First-principles data

We ran r²SCAN with HSE06 band edges on Ti vacancy in Ti2Pt2SnSi (Pm) (site 1b at 0.63 0.5 0.88) and found that its no. of unpaired e⁻ (charge +2) is 0.00, its no. of unpaired e⁻ (charge +1) is 1, its no. of unpaired e⁻ (charge -2) is 2, its no. of unpaired e⁻ (charge -3) is 1 and its no. of unpaired e⁻ (charge -4) is 0.00.

When a Sn antisite on the W site in Cu6SnWSe8 (F-43m, No. 216) is calculated with r²SCAN with HSE06 band edges (remark: further charges may be stable), the no. of unpaired e⁻ (charge 0) is 2, the no. of unpaired e⁻ (charge -1) is 1 and the no. of unpaired e⁻ (charge -2) is 0.00.

When Ta on Ga's site in wolframite-type GaTaO4 (P2/c) is calculated with r²SCAN with HSE06 band edges, the no. of unpaired e⁻ (charge +2) is 0.00, the no. of unpaired e⁻ (charge +1) is 1 and the no. of unpaired e⁻ (charge 0) is 2.

When a S vacancy in LaCuTeS (P2_1/c, No. 14) is calculated with r²SCAN with HSE06 band edges (remark: further charges may be stable), the no. of unpaired e⁻ (charge +2) is 0.00, the no. of unpaired e⁻ (charge +1) is 1 and the no. of unpaired e⁻ (charge 0) is 0.00.

We ran r²SCAN with HSE06 band edges on Ru on Ga's site in wurtzite GaN (P63mc) (remark: further charges may be stable) and found that its no. of unpaired e⁻ (charge +3) is 2, its no. of unpaired e⁻ (charge +2) is 1, its no. of unpaired e⁻ (charge +1) is 0.00 and its no. of unpaired e⁻ (charge 0) is 1.

When Al on the Si site in Cu2BeSiS4 (I-42m, No. 121) is calculated with r²SCAN with HSE06 band edges, the no. of unpaired e⁻ (charge 0) is 1 and the no. of unpaired e⁻ (charge -1) is 0.00.

We ran r²SCAN+rVV10 with HSE06 band edges on Re on the Mo site in 2H-molybdenum diselenide (P6_3/mmc, No. 194) (remark: The perfect crystal gains by a distortion that a defect or a carrier set off in another calculation, so it is probably unstable at 0 K, and these numbers are for the undistorted form) and found that its no. of unpaired e⁻ (charge +1) is 0.00, its no. of unpaired e⁻ (charge 0) is 1 and its no. of unpaired e⁻ (charge -1) is 0.00.

When an Ag antisite on the Ga site in Ag2GaAlSe4 (I-4, No. 82) is calculated with r²SCAN+rVV10 with HSE06 band edges, the no. of unpaired e⁻ (charge 0) is 2, the no. of unpaired e⁻ (charge -1) is 1 and the no. of unpaired e⁻ (charge -2) is 0.00.

When a P vacancy in boron subphosphide (R-3m, No. 166) is calculated with r²SCAN with HSE06 band edges, the no. of unpaired e⁻ (charge +1) is 0.00, the no. of unpaired e⁻ (charge 0) is 1, the no. of unpaired e⁻ (charge -1) is 0.00 and the no. of unpaired e⁻ (charge -2) is 1.

We ran r²SCAN with HSE06 band edges on a Mg vacancy in normal spinel magnesium aluminate and found that its no. of unpaired e⁻ (charge -1) is 1 and its no. of unpaired e⁻ (charge -2) is 0.00.

We ran r²SCAN+rVV10 with HSE06 band edges on N on the S site in LaSbS2Br2 (P2_1/c, No. 14) (Wyckoff 4e, x = 0.16, y = 0.67, z = 0.8) and found that its no. of unpaired e⁻ (charge +1) is 0.00, its no. of unpaired e⁻ (charge 0) is 1 and its no. of unpaired e⁻ (charge -1) is 0.00.

When Li on Mg's site in SrMg2S3 (P-3m1) is calculated with r²SCAN with HSE06 band edges (remark: further charges may be stable), the no. of unpaired e⁻ (charge 0) is 1 and the no. of unpaired e⁻ (charge -1) is 0.00.

When interstitial Se in Mo2Se3S (P3m1) is calculated with r²SCAN+rVV10 with HSE06 band edges, the no. of unpaired e⁻ (charge +1) is 1, the no. of unpaired e⁻ (charge 0) is 0.00 and the no. of unpaired e⁻ (charge -2) is 0.00.

We ran r²SCAN with HSE06 band edges on a H interstitial defect in 3R beta-copper(I) thiocyanate (R3m, No. 160) and found that its no. of unpaired e⁻ (charge +1) is 0.00, its no. of unpaired e⁻ (charge 0) is 1 and its no. of unpaired e⁻ (charge -1) is 0.00.

We ran r²SCAN with HSE06 band edges on N on the O site in CsNa8B21O36 (I-4, No. 82) (at (x, y, z) = (0.07, 0.2, 0.53), Wyckoff 8g) and found that its no. of unpaired e⁻ (charge +1) is 0.00, its no. of unpaired e⁻ (charge 0) is 1 and its no. of unpaired e⁻ (charge -1) is 0.00.

When F vacancy in C13H8AgF3N2O3S2 (P-1) (site 2i at 0.33 0.92 0.91) is calculated with r²SCAN+rVV10 with HSE06 band edges, the no. of unpaired e⁻ (charge 0) is 1 and the no. of unpaired e⁻ (charge -1) is 0.00.

We ran r²SCAN with HSE06 band edges on a Se vacancy in ordered MgSe0.5S0.5 (P3m1, No. 156) and found that its no. of unpaired e⁻ (charge +2) is 0.00, its no. of unpaired e⁻ (charge +1) is 1 and its no. of unpaired e⁻ (charge 0) is 0.00.

We ran r²SCAN+rVV10 with HSE06 band edges on an Al vacancy in Sr3AlP3 (Cmce, No. 64) (remark: further charges may be stable) and found that its no. of unpaired e⁻ (charge +3) is 0.00, its no. of unpaired e⁻ (charge +1) is 0.00, its no. of unpaired e⁻ (charge -2) is 1 and its no. of unpaired e⁻ (charge -3) is 0.00.

We ran r²SCAN with HSE06 band edges on Ni on the Mg site in CuMg2InS4 (I-42m, No. 121) (remark: further charges may be stable) and found that its no. of unpaired e⁻ (charge +1) is 3, its no. of unpaired e⁻ (charge 0) is 2 and its no. of unpaired e⁻ (charge -1) is 1.

We ran r²SCAN with HSE06 band edges on an As vacancy in c-boron arsenide (remark: further charges may be stable) and found that its no. of unpaired e⁻ (charge -1) is 0.00, its no. of unpaired e⁻ (charge -2) is 1 and its no. of unpaired e⁻ (charge -3) is 0.00.

When an Au self-interstitial in Au2(SeO3)2(SeO4) (Cmc2_1, No. 36) is calculated with r²SCAN+rVV10 with HSE06 band edges (remark: further charges may be stable), the no. of unpaired e⁻ (charge +2) is 1 and the no. of unpaired e⁻ (charge +1) is 0.00.

When Zn vacancy in BaZnSnS4 (Fdd2) (site 16b at 0.07 0.13 0.21) is calculated with r²SCAN+rVV10 with HSE06 band edges (remark: further charges may be stable), the no. of unpaired e⁻ (charge +2) is 0.00, the no. of unpaired e⁻ (charge 0) is 0.00, the no. of unpaired e⁻ (charge -1) is 1 and the no. of unpaired e⁻ (charge -2) is 0.00.

We ran r²SCAN with HSE06 band edges on C on the O site in cuprite cuprous oxide and found that its no. of unpaired e⁻ (charge +2) is 0.00, its no. of unpaired e⁻ (charge +1) is 1, its no. of unpaired e⁻ (charge 0) is 0.00, its no. of unpaired e⁻ (charge -1) is 1 and its no. of unpaired e⁻ (charge -2) is 0.00.

When a Cd vacancy in ordered Cd0.25Zn0.75S (P-43m, No. 215) is calculated with r²SCAN with HSE06 band edges (remark: further charges may be stable), the no. of unpaired e⁻ (charge +3) is 1, the no. of unpaired e⁻ (charge +2) is 0.00, the no. of unpaired e⁻ (charge 0) is 0.00, the no. of unpaired e⁻ (charge -1) is 1 and the no. of unpaired e⁻ (charge -2) is 0.00.

We ran r²SCAN with HSE06 band edges on a Ga vacancy in K2LiGaF6 (Fm-3m, No. 225) (remark: further charges may be stable) and found that its no. of unpaired e⁻ (charge +1) is 4, its no. of unpaired e⁻ (charge 0) is 3, its no. of unpaired e⁻ (charge -2) is 1 and its no. of unpaired e⁻ (charge -3) is 0.00.

When N on the O site in Ba3SrZn2W2O12 (R3m, No. 160) (Wyckoff position 9b at (0.17, 0.83, 0.08)) is calculated with r²SCAN with HSE06 band edges, the no. of unpaired e⁻ (charge +3) is 0.00, the no. of unpaired e⁻ (charge +2) is 1, the no. of unpaired e⁻ (charge +1) is 0.00 and the no. of unpaired e⁻ (charge -1) is 0.00.

We ran r²SCAN with HSE06 band edges on N on the S site in ordered AgTe0.5S1.5 (Cc, No. 9) (crystallographic site 4a located at 0.23, 0.23, 0.1) (remark: further charges may be stable) and found that its no. of unpaired e⁻ (charge +2) is 1, its no. of unpaired e⁻ (charge +1) is 0.00 and its no. of unpaired e⁻ (charge -1) is 0.00.

When Nb on the Sn site in ZnSnSbAs (Cc, No. 9) is calculated with r²SCAN+rVV10 with HSE06 band edges, the no. of unpaired e⁻ (charge 0) is 1 and the no. of unpaired e⁻ (charge -1) is 2.

We ran r²SCAN with HSE06 band edges on an O vacancy in TiSnO4 (Cm, No. 8) (crystallographic site 2a located at 0.12, 0, 0.78) (remark: further charges may be stable) and found that its no. of unpaired e⁻ (charge +2) is 0.00 and its no. of unpaired e⁻ (charge +1) is 1.

When an O vacancy in Na3VO4·3H2O (R3, No. 146) (crystallographic site 3a located at 0, 0, 0.81) is calculated with r²SCAN with HSE06 band edges (remark: further charges may be stable), the no. of unpaired e⁻ (charge +2) is 0.00, the no. of unpaired e⁻ (charge +1) is 1 and the no. of unpaired e⁻ (charge 0) is 0.00.

We ran r²SCAN with HSE06 band edges on an Al antisite on the Sc site in Ba6Sc2Al4O15 (P2/c, No. 13) (remark: further charges may be stable) and found that its no. of unpaired e⁻ (charge +1) is 1, its no. of unpaired e⁻ (charge 0) is 0.00 and its no. of unpaired e⁻ (charge -2) is 0.00.

We ran r²SCAN+rVV10 with HSE06 band edges on a Se antisite on the Cd site in Cd4BeSe5 (I-4, No. 82) (remark: further charges may be stable) and found that its no. of unpaired e⁻ (charge +2) is 0.00, its no. of unpaired e⁻ (charge +1) is 1, its no. of unpaired e⁻ (charge 0) is 0.00 and its no. of unpaired e⁻ (charge -2) is 0.00.